compound  space group  case  method  result
monoclinic MgZnHg₄S₂Se₄  Cm, monoclinic  at the lattice parameters of ZnCdHg₄S₂Se₄  DFT-HSE06  average nearest-neighbor distance 2.514 Å; ⟨dNN⟩ (Mg site, 4-fold coordination) 2.531 Å
tetragonal CrPt₉Au₂  P4/mmm, tetragonal  at the lattice parameters of CrPt₉Cu₂  DFT-PBEsol  average nearest-neighbor distance 2.682 Å; ⟨dNN⟩ (Au site, 12-fold coordination) 2.745 Å